Computed values

formula & symmetry & functional & volume [Å³/atom] \\
\hline
ScC3O6H3 & R3m & r²SCAN & 9 \\
Sn$_{11}$C & #156 & GGA-PBEsol & 32 \\